Compound	Case	Theory	Remark	Newly formed Zn-O bond length in the product [Å]
amorphous HfO2 with 6.7 OH per nm²	reaction O-H* + ZnEt2 → O-ZnEt* + C2H6 (ZnEt2 = diethylzinc), 1.19 nm² cell	r²SCAN+rVV10	one patch of a glass that a learned potential made	1.97